| crystal | space group | case | functional | remark | specific surface energy [J m-2] |
|---|---|---|---|---|---|
| orthorhombic La<sub>3</sub>CBi | Pnma | (111)-oriented surface | DFT (r2SCAN) | - | 0.77 |
| Na4W11Si18 | P4/nmm | (001) surface | r2SCAN+rVV10 | - | 0.21 |
| cubic Co<sub>6</sub>WTi | Fm-3m | (110)-oriented surface | DFT (r2SCAN) | - | 2.86 |
| monoclinic Ga<sub>2</sub>Ta<sub>6</sub>Ge<sub>9</sub>As | C2 | (10-1)-oriented surface | DFT (r2SCAN) | - | 1.51 |
| CuInHfS4 | Imma | (121) surface | r2SCAN+rVV10 | - | 0.72 |
| SrCaHf2O6 | R3 | (02-21) surface | r2SCAN+rVV10 | - | 1.73 |
| monoclinic GaTaAs | C2/m | (10-1)-oriented surface | DFT (r2SCAN) | - | 1.07 |
| monoclinic Sc<sub>5</sub>Tl<sub>3</sub>O<sub>12</sub> | Pm | (12-1)-oriented surface | DFT (r2SCAN) | - | 1.17 |
| hexagonal Zr<sub>4</sub>Tl<sub>3</sub>Te<sub>5</sub> | P-6m2 | (0001)-oriented surface, same facet, different termination | r2SCAN+rVV10 | - | 0.45 |
| Sr12Ca4BiAs3Te10 | Pm | (001) surface | r2SCAN+rVV10 | - | 0.58 |
| orthorhombic MgBaH<sub>3</sub>F | Pnma | (210)-oriented surface | DFT (r2SCAN) | - | 0.16 |
| monoclinic Si<sub>5</sub>O<sub>2</sub>N<sub>2</sub> | P2<sub>1</sub> | (001)-oriented surface | DFT (r2SCAN) | may be polar | 1.15 |
| La3AsSe3 | R3c | (02-21) surface | DFT (r2SCAN) | - | 0.75 |
| hexagonal Ir<sub>4</sub>Re<sub>3</sub> | P6<sub>3</sub>/m | (10-12)-oriented surface | DFT (r2SCAN) | - | 3.43 |
| monoclinic Ta<sub>2</sub>Y<sub>5</sub>O<sub>12</sub> | C2/m | (10-1)-oriented surface | DFT (r2SCAN) | - | 1.26 |
| tetragonal Ga<sub>4</sub>ZnCd<sub>2</sub>Cu<sub>4</sub>Na | P4/mbm | (111)-oriented surface | DFT (r2SCAN) | - | 0.86 |
| brannerite-type MgV2O6 | C2/m | (111) surface | r2SCAN+U+rVV10 | - | 0.96 |
| cubic BeNi<sub>6</sub>Ta | Fm-3m | (100)-oriented surface | DFT (r2SCAN) | - | 2.63 |
| monoclinic GaNbTi<sub>3</sub>Ge<sub>7</sub> | C2 | (130)-oriented surface | DFT (r2SCAN) | - | 1.42 |
| tetragonal AlGa<sub>2</sub>Zr | P4/mmm | (221)-oriented surface | DFT (r2SCAN) | - | 1.06 |
| tetragonal Au<sub>3</sub>CuTi<sub>4</sub> | P4/nmm | (001)-oriented surface | DFT (r2SCAN) | - | 1.50 |
| Sc3Zr4Ir4Cu3Sn3Sb4 | C2 | (31-1) surface | DFT (r2SCAN) | may be polar | 1.61 |
| tetragonal AlInAu<sub>2</sub>S<sub>4</sub> | I-42m | (103)-oriented surface | r2SCAN+rVV10 | perhaps lowered by a distortion | 0.28 |
| triclinic Sb<sub>11</sub>S<sub>18</sub> | P1 | (10-1)-oriented surface | r2SCAN+rVV10 | - | 0.25 |